First-principles data

With DFT (r2SCAN), we obtain for W2B on ZnO(000-1) an areal energy density of the interface of 1.35 J/m2.

Calculations on a V₃Pt/Ge(001) stack with DFT (r2SCAN) yield an areal energy density of the interface of 1.05 J/m2.

With r2SCAN with hybrid band edges, we obtain for the amorphous Be₂Nb₂O₇/4H-SiC interface (remark: a learned potential made the glass) a hole tunneling barrier of 2.845 eV.

Calculations on a TaC/AlGaN₂(10-10) stack with r2SCAN with HSE06 band edges (remark: this method failed its lab check) yield an n-type SBH of 1.80 eV and a p-type SBH of 2.39 eV.

Calculations on a rock-salt ThP(100)/orthorhombic Gd₃GaO₆(110) stack with r2SCAN+rVV10 with HSE06 band edges (remark: this method failed a lab check: a barrier's change between two metals on one substrate; 4f levels left out) yield an n-type SBH of 0.97 eV and a p-type SBH of 4.35 eV.

With DFT (r2SCAN), we obtain for a ScRu/Ga₂AsSb(001) stack an areal energy density of the interface of -0.41 J/m2.

With r2SCAN+rVV10, we obtain for Cr(110) on TiN(110) (rock salt structure) a work of separation (WoS) of 3.69 J/m2, a work of adhesion (lesser of the work of separation and twice the metal surface energy) of 3.69 J/m2, a contact angle θ of 80 deg and an interfacial distance of 1.91 Å.

With r2SCAN+rVV10, we obtain for Fd-3m HfMo2(110) on I-42d CuInS2(110) (remark: this method failed a lab check: work of separation) a work of interfacial separation of 3.11 J/m2.

With r2SCAN with HSE06 band edges, we obtain for a TaPt₂/AlGaN₂(0001) stack (remark: this method failed its lab check) an n-type SBH of 1.34 eV and a p-type SBH of 2.84 eV.

Calculations on Pmn21 Cu2MgSiSe4(010) on I-42d CuGaSe2(101) with r2SCAN+rVV10 yield a work of interfacial separation of 0.28 J/m2, a d_min (film–substrate) of 2.41 Å and an interfacial dipole shift of -0.21 eV.

Calculations on Pm-3m RuAl(100) on P-1 Nb2Se9(001) with r2SCAN+rVV10 with HSE06 band edges (remark: this method failed a lab check: a barrier's change between two metals on one substrate) yield an n-type SBH of 0.92 eV and a p-type SBH of 0.56 eV.

Calculations on Pm-3m PrCd(100) on R-3m NaLuS2(10-14) with r2SCAN+rVV10 yield a d_min (film–substrate) of 2.84 Å and an interfacial dipole shift of 0.07 eV.

Calculations on the interface between Ca₃Sb and amorphous ZrO₂ with DFT (r2SCAN) (remark: a learned potential made the glass; this method failed a lab check: effective work function on HfO₂) yield an EWF of 3.574 eV.

With r2SCAN+rVV10, we obtain for cubic BN(110) with a trigonal ZrTe₂(0001) overlayer a d_min (film–substrate) of 3.39 Å and an interfacial dipole shift of -0.17 eV.

Calculations on enargite-type Cu₃PSe₄(010) with a hexagonal Tc(10-11) overlayer with r2SCAN+rVV10 yield a d_min (film–substrate) of 2.33 Å and an interfacial dipole shift of -0.02 eV.

Calculations on trigonal HfS₂(0001) with an α-Pt₂Si(101) overlayer with r2SCAN+rVV10 (remark: this method failed a lab check: work of separation) yield a work of interfacial separation of 0.59 J/m2.

Calculations on the amorphous BO₁.₀₉N₀.₂₇/1L-MoSe₂ interface with DFT (r2SCAN) (remark: a learned potential made the glass; this method failed its lab check) yield a mass density of the insulator of 1.680 g cm⁻³ and an insulator ε∞ of 2.234.

Calculations on VPt3 on β-Ga2O3(001) with r2SCAN with HSE06 band edges (remark: this method failed its lab check) yield an n-type SBH of 0.58 eV and a p-type SBH of 3.60 eV.

With r2SCAN+rVV10 with HSE06 band edges, we obtain for monoclinic Y₂GeO₅(20-1)/cubic CaF₂(110) a hole barrier from Y₂GeO₅ into CaF₂ of 2.85 eV and an electron barrier from CaF₂ into Y₂GeO₅ of -0.78 eV.

Calculations on cubic NaF(100) with a half-Heusler ZrCoBi(100) overlayer with r2SCAN+rVV10 yield a work of interfacial separation of 0.49 J/m2, a d_min (film–substrate) of 2.02 Å and an interfacial dipole shift of 1.22 eV.

Calculations on an AuCu3-type TmIn₃(100)/monoclinic GdNbO₄(110) stack with r2SCAN+rVV10 with HSE06 band edges (remark: this method failed a lab check: a barrier's change between two metals on one substrate; 4f levels left out) yield an n-type SBH of 0.83 eV and a p-type SBH of 4.35 eV.

With r2SCAN+rVV10, we obtain for tetragonal Si₃Ge(112) [diamond structure (110)] with an orthorhombic LaRh(010) overlayer a d_min (film–substrate) of 2.29 Å and an interfacial dipole shift of -2.08 eV.

With DFT (r2SCAN), we obtain for substitutional Al on the Ga site at the Pt(311)/GaN(10-10) interface (areal density 0.67 × 10¹⁴ cm⁻²) (remark: an idealized interface; this method failed its lab check on Si and Ge) an impurity segregation energy (interface minus bulk GaN) of -0.06 eV and an electron barrier change due to interface doping, ΦBn(doped) − ΦBn(clean) of 0.01 eV.

Calculations on α-Ta(110) with a fcc Pd(111) overlayer with r2SCAN+rVV10 yield a work of interfacial separation of 5.53 J/m2, a d_min (film–substrate) of 2.46 Å and a Φ(Pd) − Φ(Ta) of 0.41 eV.

With DFT (r2SCAN), we obtain for LaSi2 on CdTe(001) an areal energy density of the interface of -0.60 J/m2.

With r2SCAN+rVV10, we obtain for the B-ended TiB₂(0001)–Al(111) interface a work of separation (WoS) of 3.39 J/m2, a work of adhesion (lesser of the work of separation and twice the metal surface energy) of 2.06 J/m2, a contact angle θ of 0 deg and an interfacial distance of 2.03 Å.

With r2SCAN+rVV10 with HSE06 band edges, we obtain for monoclinic Al₂O₃(100)/monoclinic Ga₂O₃(100) a hole barrier from Al₂O₃ into Ga₂O₃ of 0.48 eV and an electron barrier from Ga₂O₃ into Al₂O₃ of 2.95 eV. Experiment gives the interface of Ga2O3 with Al2O3 a valence band offset of 0.86 eV (Al2O3's edge is the higher, film, sputtered Al2O3, type II, XPS) and a conduction band offset of 1.5 eV (Al2O3's edge is the higher, film, Al2O3 by plasma-enhanced ALD).

With r2SCAN+rVV10, we obtain for orthorhombic MoO₃(100) with a monoclinic Ta₂O₅(110) overlayer a work of interfacial separation of 0.38 J/m2, a d_min (film–substrate) of 2.24 Å and an interfacial dipole shift of 0.30 eV.

With r2SCAN+rVV10, we obtain for cubic Li₃Sb(110) with a rutile RuO₂(110) overlayer a d_min (film–substrate) of 1.78 Å and an interfacial dipole shift of 1.03 eV.

Calculations on I-42d CuGaSe2(110) on I-42d MgSiAs2(110) with hybrid DFT (HSE06) (remark: this method missed its lab check) yield a hole barrier from CuGaSe₂ into MgSiAs₂ of 0.14 eV and an electron barrier from MgSiAs₂ into CuGaSe₂ of -0.24 eV.

Calculations on cubic ZnGa₂O₄(100) with a cubic ErSb(100) overlayer with r2SCAN+rVV10 yield a d_min (film–substrate) of 2.10 Å and an interfacial dipole shift of -0.84 eV.

Calculations on a MoRh₃/SiGe(110) stack with DFT (r2SCAN) yield an areal energy density of the interface of -0.04 J/m2.